crystal, space group, system, lab value, method, theoretical electronic band gap [eV]
MgZn4S5, "I-4m2, No. 119", in the CdZn4S5 lattice, -, LDA, 2.08
2H graphite (carbon), -, -1% (0001) biaxial strain, "unstrained C (graphite, P63/mmc): band gap 0.0 eV (0 K)", r2SCAN+rVV10, 0.00
LuInAl2As4, P4/mmm, -, -, LAK, 0.00
GeSi9, "I-4, No. 82", in the SnSi9 lattice, -, HSE06@PBE, 1.18